Q: What does r2SCAN meta-GGA give for a neutral P monovacancy in tantalum cobalt phosphide (TaCoP) (space group Pnma, No. 62) (P-rich conditions)?
A: The defect formation energy is 3.05 eV.